Q: What does r2SCAN give for delafossite ScAgO2 (R-3m, #166)?
A: The mass density is 5.57 g cm⁻³, the decomposition energy ΔEd (compound minus competing phases) is -31 meV atom⁻¹ and the cohesion energy is 5.63 eV/atom.

Q: What does r2SCAN give for SrNi3O6 (Cmcm)?
A: The mass density is 4.91 g cm⁻³, the decomposition energy ΔEd (compound minus competing phases) is 7 meV atom⁻¹ and the cohesion energy is 4.79 eV/atom.